Calculated properties

According to PBEsol (partly with r2SCAN force constants) + T-matrix and Boltzmann transport, a substitutional Ni dopant in C (Fd3̄m) (charge -1, 3 unpaired electrons, no free-carrier scattering, 1e20 defects/cm³) (remark: the same calculation in r2SCAN missed its lab check on dopants that give free carriers; leaves out scattering by the defect's spin or reorientation; from a small supercell, whose images affect the defect strongly) has a mean defect scattering rate of 4 THz phonons of 1.4 ns⁻¹, a mean defect scattering rate of 6 THz phonons of 24 ns⁻¹, a mean defect scattering rate of 8 THz phonons of 690 ns⁻¹, a mean defect scattering rate of 12 THz phonons of 61 ns⁻¹, a mean defect scattering rate of 16 THz phonons of 110 ns⁻¹ and a mean defect scattering rate of 24 THz phonons of 100 ns⁻¹.
At the r2SCAN + T-matrix and Boltzmann transport level, P on As's site in zinc-blende InAs (F-43m) (neutral, 1e20 defects/cm³) (remark: this method missed its lab check; the host's gap nearly or wholly closes in this functional) shows a mean defect scattering rate of 0.5 THz phonons of 0.011 ns⁻¹, a mean defect scattering rate of 1 THz phonons of 0.28 ns⁻¹, a mean defect scattering rate of 1.5 THz phonons of 5.3 ns⁻¹ and a mean defect scattering rate of 2 THz phonons of 15 ns⁻¹.
At the PBEsol (partly with r2SCAN force constants) + T-matrix and Boltzmann transport level, S substituting for N in beta-Si₃N₄ (2c (on the threefold axis) N site, charge +1, no free-carrier scattering, 1e20 defects/cm³) (remark: the same calculation in r2SCAN missed its lab check on dopants that give free carriers; the defect's scattering is probably a little low; this method makes the pure crystal's conductivity far too high) shows a mean defect scattering rate of 2 THz phonons of 0.31 ns⁻¹, a mean defect scattering rate of 3 THz phonons of 3.7 ns⁻¹, a mean defect scattering rate of 4 THz phonons of 11 ns⁻¹, a mean defect scattering rate of 6 THz phonons of 150 ns⁻¹, a mean defect scattering rate of 8 THz phonons of 88 ns⁻¹ and a mean defect scattering rate of 12 THz phonons of 86 ns⁻¹.
According to r2SCAN + T-matrix and Boltzmann transport, Ti substituting for B in cubic BAs (F4̄3m) (neutral, 1 unpaired electron, Ti relaxed off the site, like an interstitial beside a vacancy, 1e20 defects/cm³) (remark: this method missed its lab check; leaves out scattering by the defect's spin or reorientation; rough, as its electronic state depends on the k-points) has a mean defect scattering rate of 1.5 THz phonons of 2.9 ns⁻¹, a mean defect scattering rate of 2 THz phonons of 18 ns⁻¹, a mean defect scattering rate of 3 THz phonons of 210 ns⁻¹, a mean defect scattering rate of 4 THz phonons of 150 ns⁻¹, a mean defect scattering rate of 6 THz phonons of 150 ns⁻¹ and a mean defect scattering rate of 8 THz phonons of 120 ns⁻¹.
At the PBEsol (partly with r2SCAN force constants) + T-matrix and Boltzmann transport level, Ag substituting for In in c-In₂O₃ (C2-symmetric In site, neutral, 1e20 defects/cm³) (remark: the same calculation in r2SCAN missed its lab check; the change in the bonds probably reaches beyond the atoms calculated) shows a mean defect scattering rate of 0.5 THz phonons of 0.016 ns⁻¹, a mean defect scattering rate of 1 THz phonons of 0.23 ns⁻¹, a mean defect scattering rate of 1.5 THz phonons of 1.1 ns⁻¹, a mean defect scattering rate of 2 THz phonons of 4.0 ns⁻¹, a mean defect scattering rate of 3 THz phonons of 20 ns⁻¹ and a mean defect scattering rate of 4 THz phonons of 30 ns⁻¹.
According to r2SCAN + T-matrix and Boltzmann transport, N substituting for O in monoclinic Ga₂O₃ (threefold (two tetrahedral Ga neighbors) O site, neutral, 1 unpaired electron, 1e20 defects/cm³) (remark: this method missed its lab check; leaves out scattering by the defect's spin or reorientation; the longest shear waves are probably too slow) has a mean defect scattering rate of 1 THz phonons of 0.024 ns⁻¹.
According to PBEsol (partly with r2SCAN force constants) + T-matrix and Boltzmann transport, a vacancy on C's site in 4H-SiC (P63mc) (4H polytype, hexagonal (h) C site, charge +2, no free-carrier scattering, 1e20 defects/cm³) (remark: the same calculation in r2SCAN missed its lab check on dopants that give free carriers; the defect's scattering is probably a little low; from a small supercell, whose images affect the defect strongly; a lower structure may have been missed; this charge state may not be the stable one) has a mean defect scattering rate of 2 THz phonons of 0.65 ns⁻¹, a mean defect scattering rate of 3 THz phonons of 4.5 ns⁻¹, a mean defect scattering rate of 4 THz phonons of 28 ns⁻¹, a mean defect scattering rate of 6 THz phonons of 230 ns⁻¹, a mean defect scattering rate of 8 THz phonons of 110 ns⁻¹ and a mean defect scattering rate of 12 THz phonons of 98 ns⁻¹.
According to HSE06 (partly with r2SCAN force constants) + T-matrix and Boltzmann transport, Ca substituting for Mg in B1 MgO (neutral, 1e20 defects/cm³) (remark: the same calculation in r2SCAN missed its lab check) has a mean defect scattering rate of 2 THz phonons of 0.10 ns⁻¹, a mean defect scattering rate of 3 THz phonons of 0.46 ns⁻¹, a mean defect scattering rate of 4 THz phonons of 1.6 ns⁻¹, a mean defect scattering rate of 6 THz phonons of 16 ns⁻¹, a mean defect scattering rate of 8 THz phonons of 69 ns⁻¹ and a mean defect scattering rate of 12 THz phonons of 130 ns⁻¹.
According to HSE06 (partly with r2SCAN force constants) + T-matrix and Boltzmann transport, Al substituting for In in wurtzite InN (neutral, 1e20 defects/cm³) (remark: the same calculation in r2SCAN missed its lab check) has a mean defect scattering rate of 0.5 THz phonons of 0.016 ns⁻¹, a mean defect scattering rate of 1 THz phonons of 0.25 ns⁻¹, a mean defect scattering rate of 1.5 THz phonons of 1.2 ns⁻¹, a mean defect scattering rate of 2 THz phonons of 3.8 ns⁻¹, a mean defect scattering rate of 3 THz phonons of 28 ns⁻¹ and a mean defect scattering rate of 4 THz phonons of 53 ns⁻¹.
At the HSE06 (partly with r2SCAN force constants) + T-matrix and Boltzmann transport level, Zr substituting for Al in w-AlN (charge +1, no free-carrier scattering, 1e20 defects/cm³) (remark: the same calculation in r2SCAN missed its lab check on dopants that give free carriers; the defect's scattering is probably a little low) shows a mean defect scattering rate of 2 THz phonons of 1.8 ns⁻¹, a mean defect scattering rate of 3 THz phonons of 23 ns⁻¹, a mean defect scattering rate of 4 THz phonons of 250 ns⁻¹, a mean defect scattering rate of 6 THz phonons of 140 ns⁻¹, a mean defect scattering rate of 8 THz phonons of 83 ns⁻¹ and a mean defect scattering rate of 12 THz phonons of 62 ns⁻¹.
At the r2SCAN + T-matrix and Boltzmann transport level, a substitutional Y dopant in Ge-I (charge -1, Y relaxed off the site, no free-carrier scattering, 1e20 defects/cm³) (remark: this method missed its lab check on dopants that give free carriers; rough, as an atom is too loosely held to be harmonic) shows a mean defect scattering rate of 0.5 THz phonons of 0.44 ns⁻¹, a mean defect scattering rate of 1 THz phonons of 300 ns⁻¹, a mean defect scattering rate of 1.5 THz phonons of 42 ns⁻¹, a mean defect scattering rate of 2 THz phonons of 130 ns⁻¹, a mean defect scattering rate of 3 THz phonons of 110 ns⁻¹ and a mean defect scattering rate of 4 THz phonons of 79 ns⁻¹.
According to r2SCAN + T-matrix and Boltzmann transport, Mn substituting for Ge in zincblende Ge₀.₅Si₀.₅ (F4̄3m) (ordered model, neutral, 3 unpaired electrons, 1e20 defects/cm³) (remark: this method missed its lab check; leaves out scattering by the defect's spin or reorientation; rough, as its electronic state depends on the k-points; the real, disordered material conducts heat much less well) has a mean defect scattering rate of 0.5 THz phonons of 0.36 ns⁻¹, a mean defect scattering rate of 1 THz phonons of 10 ns⁻¹, a mean defect scattering rate of 1.5 THz phonons of 240 ns⁻¹, a mean defect scattering rate of 2 THz phonons of 170 ns⁻¹, a mean defect scattering rate of 3 THz phonons of 99 ns⁻¹ and a mean defect scattering rate of 4 THz phonons of 77 ns⁻¹.